DFT results

crystal	symmetry	case	theory	density of states within about 0.2 eV of the Fermi energy [states/eV per atom]
LuAuSn	F-43m	(110) surface, 11.6 Å film	DFT-PBE	0.431